## RbMgInBr6 (P312), on the lattice of RbCdInBr6
HSE06 results
calculated E_g^dir: 3.993 eV

## ZrSe2Br2 (C2/m)
DD-RSH-CAM+SOC results
calculated E_g^dir: 2.539 eV